γ-SiGe₂N₄ by PBEsol -> ρ_calc 5.789 g/cm^3, average distance from each atom to its closest neighbor 1.853 Å, lattice constant a 8.074 Å, average bond length from Ge to its 4 closest atoms 1.990 Å, average bond length from Si to its 4 closest atoms 1.799 Å
Pt₄NiLa in Cmmm, #65 by PBE -> ρ_calc 14.95 g/cm^3, average distance from each atom to its closest neighbor 2.698 Å, lattice constant a 5.519 Å, unit cell dimension b 9.020 Å, cell length c 4.364 Å, average bond length from Ni to its 6 closest atoms 2.618 Å
Pt₄FeY in P6̄m2, #187 by PBEsol -> ρ_calc 14.90 g/cm^3, average distance from each atom to its closest neighbor 2.682 Å, lattice constant a 5.280 Å, cell length c 4.271 Å, average bond length from Pt to its 6 closest atoms 2.621 Å
WCaPb₂O₆ in I4/m, #87 by r2SCAN -> ρ_calc 8.666 g/cm^3, average distance from each atom to its closest neighbor 2.095 Å, lattice constant a 5.787 Å, cell length c 8.403 Å, average bond length from Pb to its 12 closest atoms 2.942 Å
ordered Pt₂Si₀.₅Ge₀.₅ in Cmmm, #65 by PBE -> ρ_calc 14.84 g/cm^3, average distance from each atom to its closest neighbor 2.513 Å, average bond length from Si to its 8 closest atoms 2.507 Å, average bond length from Ge to its 8 closest atoms 2.544 Å
Li₄H₄SeSO₁₀ in P1, #1 by PBEsol -> ρ_calc 2.349 g/cm^3, average distance from each atom to its closest neighbor 1.470 Å, lattice constant a 4.854 Å, unit cell dimension b 5.543 Å, cell length c 8.313 Å, average bond length from Se to its 4 closest atoms 1.662 Å
Ga₃AlNAs₃ in Cm, #8 by PBE -> ρ_calc 4.955 g/cm^3, average distance from each atom to its closest neighbor 2.177 Å, lattice constant a 7.703 Å, unit cell dimension b 7.711 Å, cell length c 6.591 Å, angle between the a and c axes of the conventional cell 125.6 °
Co5Ni3Ge5Si3 in Pm by PBE -> ρ_calc 7.412 g/cm^3, average distance from each atom to its closest neighbor 2.317 Å, lattice constant a 5.301 Å, unit cell dimension b 3.261 Å, cell length c 11.90 Å, angle between the a and c axes of the conventional cell 90.02 °
Sc₇Mg in P6̄m2, #187 by LDA -> ρ_calc 3.148 g/cm^3, average distance from each atom to its closest neighbor 3.114 Å, lattice constant a 6.412 Å, cell length c 5.023 Å, average bond length from Sc to its 12 closest atoms 3.162 Å, average bond length from Mg to its 12 closest atoms 3.168 Å
W₃ZrO₈ in P1, #1 by PBE -> ρ_calc 9.875 g/cm^3, average distance from each atom to its closest neighbor 2.042 Å, lattice constant a 4.814 Å, unit cell dimension b 5.002 Å, cell length c 5.544 Å, average bond length from Zr to its 7 closest atoms 2.161 Å
ordered InAlAs₀.₇₅P₀.₂₅Bi in Imm2, #44 by PBEsol -> ρ_calc 5.858 g/cm^3, average distance from each atom to its closest neighbor 2.583 Å, lattice constant a 8.623 Å, unit cell dimension b 8.782 Å, cell length c 12.42 Å, average bond length from As to its 4 closest atoms 2.596 Å
Sn₄NbZrS₆Se₆ in P3m1, #156 by PBE+D3(BJ) -> ρ_calc 5.353 g/cm^3, average distance from each atom to its closest neighbor 2.618 Å, lattice constant a 3.668 Å, cell length c 35.27 Å, average bond length from Nb to its 6 closest atoms 2.638 Å, average bond length from Zr to its 6 closest atoms 2.671 Å
TiSnSrBaO₆ in Pmm2, #25 by PBE -> ρ_calc 5.934 g/cm^3, average distance from each atom to its closest neighbor 2.131 Å, lattice constant a 5.722 Å, unit cell dimension b 5.741 Å, cell length c 4.153 Å, average bond length from Ba to its 12 closest atoms 2.905 Å
AlScGa₄As₆ in Cm, #8 by PBE -> ρ_calc 4.495 g/cm^3, average distance from each atom to its closest neighbor 2.498 Å, lattice constant a 15.25 Å, unit cell dimension b 4.090 Å, cell length c 9.841 Å, angle between the a and c axes of the conventional cell 105.6 °
ordered Na₀.₅Li₀.₅BaPdH₃ in P3̄m1, #164 by PBE -> ρ_calc 4.604 g/cm^3, average distance from each atom to its closest neighbor 2.049 Å, lattice constant a 5.978 Å, cell length c 6.101 Å, average bond length from Na to its 6 closest atoms 2.365 Å, average bond length from Li to its 6 closest atoms 2.206 Å
ordered Zn₀.₇₅Cd₀.₂₅S₀.₂₅Se₀.₂₅Te₀.₅ in Pmm2, #25 by PBE -> ρ_calc 5.176 g/cm^3, average distance from each atom to its closest neighbor 2.520 Å, lattice constant a 4.264 Å, unit cell dimension b 8.461 Å, cell length c 6.001 Å, average bond length from Cd to its 4 closest atoms 2.698 Å
ordered GaSc₀.₅Al₁.₅BN₄ in Cm, #8 by PBE -> ρ_calc 4.150 g/cm^3, average distance from each atom to its closest neighbor 1.741 Å, lattice constant a 8.300 Å, unit cell dimension b 6.190 Å, cell length c 6.215 Å, angle between the a and c axes of the conventional cell 90.05 °
In₄B₂As₅P in P1, #1 by PBEsol -> ρ_calc 5.574 g/cm^3, average distance from each atom to its closest neighbor 2.234 Å, lattice constant a 6.840 Å, unit cell dimension b 6.856 Å, cell length c 6.941 Å, mean nearest-neighbor distance d_NN(As) 2.129 Å
ordered Hf₃Sn₀.₅Si₀.₅O₈ in C2/m, #12 by PBE -> ρ_calc 8.435 g/cm^3, average distance from each atom to its closest neighbor 2.010 Å, lattice constant a 13.50 Å, unit cell dimension b 6.349 Å, cell length c 9.555 Å, angle between the a and c axes of the conventional cell 134.9 °
InGa2AlP2As2 in Pm by PBE -> ρ_calc 4.351 g/cm^3, average distance from each atom to its closest neighbor 2.445 Å, lattice constant a 6.636 Å, unit cell dimension b 4.030 Å, cell length c 7.036 Å, angle between the a and c axes of the conventional cell 90.19 °
Cd₂Zn₃MgO₆ in Cm, #8 by PBE -> ρ_calc 5.485 g/cm^3, average distance from each atom to its closest neighbor 2.029 Å, lattice constant a 12.45 Å, unit cell dimension b 3.389 Å, cell length c 8.010 Å, angle between the a and c axes of the conventional cell 104.2 °
Sr2HfZrO6 in I4/m by PBEsol -> ρ_calc 6.609 g/cm^3, average distance from each atom to its closest neighbor 2.173 Å, lattice constant a 5.726 Å, cell length c 8.291 Å, average bond length from Hf to its 6 closest atoms 2.066 Å, average bond length from Zr to its 6 closest atoms 2.086 Å
PbSnSi₂S₆ in R3, #146 by PBEsol -> ρ_calc 3.614 g/cm^3, average distance from each atom to its closest neighbor 2.210 Å, lattice constant a 6.545 Å, cell length c 21.34 Å, average bond length from Pb to its 6 closest atoms 2.929 Å, average bond length from Sn to its 6 closest atoms 2.851 Å
AlSc₂Ga₃PN₅ in P3, #143 by PBEsol -> ρ_calc 4.464 g/cm^3, average distance from each atom to its closest neighbor 1.993 Å, lattice constant a 5.869 Å, cell length c 5.325 Å, average bond length from N to its 4 closest atoms 2.000 Å, average bond length from P to its 4 closest atoms 2.420 Å